Calculations on Al₂Ga₄P₃As₃ (P1, No. 1) with PET-MAD-S 1.6 (machine-learned potential) yield a shear modulus (Hill average) of 43.71 GPa, a Young's modulus (Hill average) of 109.0 GPa, a highest zone-centre vibration of the computed cell of 410.3 cm⁻¹, an energy of mixing from Al2PAs and Ga2PAs in the R3m structure of 1.687 meV/atom, a Poisson's ratio (Hill average) of 0.247 and a Vickers hardness (empirical estimate) of 6.601 GPa.